According to r2SCAN+rVV10, the band of the Si-O stretch of OH bonded to Si (mixed with the motion of the slab's own bonds; one mode per cell) at the reacting site after the step O-H* + InMe3 → O-InMe2* + CH4 on α-cristobalite SiO2(101) surface with 4.9 single silanol groups per nm² (lateral cell size 1.6 nm²) (remark: the product may have lower forms) has a mean internuclear distance r of the bonds taking part in the stretch of 1.628 Å, a Cartesian IFC between the bonded atoms in the bond direction of 26.3 eV/Å² and a share of the assigned vibration in the band of 77 %.
At the PBEsol level, the band of the Ge-H stretch of GeH bonded to Ge and two Si (one mode per cell) at the reacting site after the step SiH4(g) → SiH3* + H* (at the two atoms of one dimer (bare Ge and bare Ge)) on (001) face of silicon (2×1 structure, rest of the surface covered with H) (lateral cell size 2.4 nm²) (remark: the product may have lower forms) shows a mean internuclear distance r of the bonds taking part in the stretch of 1.547 Å.